{"formula": "MgY2S3", "sg": "I4/mmm", "xc": "MACE-MPA-0 (machine-learned potential)", "bulk modulus [GPa]": 86}